Calculated properties

The band of the bend of OH bonded to Al (the lower in wavenumber of 2 such; one mode per cell) at the reacting site after the step O-H* + MoO2Cl2 → O-MoO2Cl* + HCl on (101̄0) face of AlN whose topmost Al atoms each carry one OH and whose topmost N atoms each carry one H (0.9 nm² cell) was studied in r2SCAN+rVV10 (remark: the product may have lower forms), where its harmonic vibrational frequency equals 677 cm-1. The complex formed by an Y atom occupying a Zr lattice site and a F interstitial in monoclinic ZrO₂ (charge -2, atom: O with 2 Zr at 2.01 to 2.11 Å, 1 Y at 2.27 Å, 1 F at 2.35 Å and 1 O at 2.44 Å, 2.3 Å from the defect) was studied in HSE06 ΔSCF on r2SCAN geometries (remark: such values missed their lab check), where its oxygen 1s core-electron binding energy minus its value at the same site in the defect-free lattice equals -0.96 eV and its O 1s core-level shift with respect to the site-averaged pristine bulk value equals -1.21 eV.